Task: estimate the HSE result for CaCuGa2Ge in I4mm, #107.
Answer: theoretical band gap 0.00 eV

Q: What does DFT-LDA give for K2SCl6 in C2/m?
A: The theoretical band gap is 1.95 eV.